{"compound": "BiBr6CsGe(11-20) slab", "space_group": "P312", "system": "film 14.5 angstroms in thickness", "method": "DFT (PBEsol)", "average nearest-neighbor distance [Å]": 2.811, "distance between the top and bottom atomic planes of the slab [Å]": 14.03, "shortest interatomic distance [Å]": 2.422}
{"compound": "BaGa2Ge2 (barium gallium germanide)", "space_group": "P-3m1", "system": "(10-11) surface, film 13.4 angstroms in thickness", "method": "r2SCAN meta-GGA", "average nearest-neighbor distance [Å]": 2.665, "distance between the top and bottom atomic planes of the slab [Å]": 10.98, "shortest interatomic distance [Å]": 2.418}
{"compound": "CdHg3S2Te2(11-20) slab", "space_group": "R3m", "system": "film 4.4 angstroms in thickness", "method": "r2SCAN meta-GGA", "average nearest-neighbor distance [Å]": 2.588, "distance between the top and bottom atomic planes of the slab [Å]": 3.139, "shortest interatomic distance [Å]": 2.473}
{"compound": "In-Al compound In8Al", "space_group": "I4/mmm", "system": "(100) surface, film 5.1 angstroms in thickness", "method": "r2SCAN meta-GGA", "average nearest-neighbor distance [Å]": 3.191, "distance between the top and bottom atomic planes of the slab [Å]": 3.465, "shortest interatomic distance [Å]": 3.093}
{"compound": "Ti4MnSe8 (titanium manganese selenide)", "space_group": "F-43m", "system": "(001) surface, film 10.4 angstroms in thickness", "method": "DFT (PBEsol)", "average nearest-neighbor distance [Å]": 2.442, "distance between the top and bottom atomic planes of the slab [Å]": 8.373, "shortest interatomic distance [Å]": 2.366}
{"compound": "Mg-Zn-Ga compound MgZn6Ga2", "space_group": "Immm", "system": "(010) surface, film 11.1 angstroms in thickness", "method": "r2SCAN meta-GGA", "average nearest-neighbor distance [Å]": 2.581, "distance between the top and bottom atomic planes of the slab [Å]": 10.01, "shortest interatomic distance [Å]": 2.493}
{"compound": "Ta-Nb-Co compound TaNb2Co9", "space_group": "R-3m", "system": "(0001) surface, film 6.2 angstroms in thickness", "method": "DFT (PBEsol)", "average nearest-neighbor distance [Å]": 2.499, "distance between the top and bottom atomic planes of the slab [Å]": 4.062, "shortest interatomic distance [Å]": 2.495}
{"compound": "cadmium orthosilicate (Cd2SiO4)", "space_group": "Fddd", "system": "(001) surface, film 11.8 angstroms in thickness", "method": "HSE06 hybrid DFT", "average nearest-neighbor distance [Å]": 1.804, "distance between the top and bottom atomic planes of the slab [Å]": 10.49, "shortest interatomic distance [Å]": 1.636}
{"compound": "NaCuC2 (sodium copper carbide)", "space_group": "P4/mmm", "system": "(110) surface, film 7.9 angstroms in thickness", "method": "HSE06 hybrid DFT", "average nearest-neighbor distance [Å]": 1.756, "distance between the top and bottom atomic planes of the slab [Å]": 5.478, "shortest interatomic distance [Å]": 1.239}
{"compound": "BaPd8P2 (barium palladium phosphide)", "space_group": "C2/m", "system": "(001) surface, film 7.5 angstroms in thickness", "method": "r2SCAN meta-GGA", "average nearest-neighbor distance [Å]": 2.385, "distance between the top and bottom atomic planes of the slab [Å]": 5.595, "shortest interatomic distance [Å]": 2.223}
{"compound": "Ta3As (tantalum arsenide)", "space_group": "I-4", "system": "(110) surface, film 14.5 angstroms in thickness", "method": "r2SCAN meta-GGA", "average nearest-neighbor distance [Å]": 2.616, "distance between the top and bottom atomic planes of the slab [Å]": 12.93, "shortest interatomic distance [Å]": 2.569}
{"compound": "Sr2GaSbP", "space_group": "P21/m", "system": "(100) surface, 20.9 Å film", "method": "r2SCAN meta-GGA", "remark": "doubtful: the cells may differ in a second way, such as a distortion that only some of them made, so their differences needn't come from the stated change", "average nearest-neighbor distance [Å]": 2.666, "distance between the top and bottom atomic planes of the slab [Å]": 19.06, "shortest interatomic distance [Å]": 2.260}
{"compound": "WInO4 (tungsten indium oxide)", "space_group": "P21/c", "system": "(010) surface, film 7.2 angstroms in thickness", "method": "r2SCAN meta-GGA", "average nearest-neighbor distance [Å]": 1.911, "distance between the top and bottom atomic planes of the slab [Å]": 7.098, "shortest interatomic distance [Å]": 1.773}
{"compound": "IrSnSe4 (iridium tin selenide)", "space_group": "C2/m", "system": "two-dimensional crystal, number of layers: 1", "method": "r2SCAN+D3(BJ)", "average nearest-neighbor distance [Å]": 2.515, "thickness t measured between outermost atomic centres [Å]": 3.039, "cell parameter a [Å]": 3.646, "lattice constant b [Å]": 6.605}
{"compound": "Ta-Al compound Ta2Al3", "system": "(100) slab, around 9 angstroms thick, outermost aluminum swapped out for copper", "method": "DFT (PBEsol)", "average nearest-neighbor distance [Å]": 2.593, "thickness t measured between outermost atomic centres [Å]": 7.790, "first-neighbor distance from a substitutional site to the film's host atoms [Å]": 2.406}
{"compound": "Mg-Y-Au compound MgYAu2", "space_group": "P4/mmm", "system": "(110) surface, film 4.8 angstroms in thickness", "method": "r2SCAN meta-GGA", "average nearest-neighbor distance [Å]": 2.836, "distance between the top and bottom atomic planes of the slab [Å]": 2.593, "shortest interatomic distance [Å]": 2.793}